Simulation summary

r2SCAN+U gives NaMoP2O7 (P2_1/c, no. 14) a m_e* of 2.60 m₀.
r2SCAN+U predicts that LiCuSbO4 (Imma, no. 74) has a zz component of the Li electric-field-gradient tensor in its principal axis system of -0.053 ×10²¹ V/m², an asymmetry parameter η of the Li EFG tensor of 0.49, a magnitude of the Li quadrupole coupling constant of 0.051 MHz, a highest NQR transition frequency for Li of 0.027 MHz, a zz component of the Cu electric-field-gradient tensor in its principal axis system of -15.1 ×10²¹ V/m² and an asymmetry parameter η of the Cu EFG tensor of 0.10.